First-principles data

Task: estimate the HSE06 on r2SCAN geometries result for a Ga atom (neighbours O at 1.83, 1.83 and 1.88 Å; nearest metal Ga at 2.64 Å; 4.57 Å from the defect) with the most spin in its sphere at an O vacancy holding one H (charge 0; as H on metal; the missing O was bonded to 1 In and 2 Ga; nearest metals Ga at 1.6 Å, In at 2.1 Å, Ga at 2.4 Å, In at 3.5 Å and Zn at 3.5 Å) in a-InGaZnO4 (low density, 5.53 g/cc) (remark: not checked against measurements; a learned potential made the glass; this method's Ga and In couplings were 30 to 70% too small in two measured radicals; the isotropic part lacks core polarization; this form is never the stable one in HSE06).
Answer: ⁶⁹Ga isotropic hyperfine coupling constant 1380 MHz, principal hyperfine parameter A_ii(⁶⁹Ga), smallest by absolute value 1315 MHz, ⁶⁹Ga hyperfine principal value (intermediate in magnitude) 1318 MHz and principal value of A(⁶⁹Ga) with the largest magnitude 1508 MHz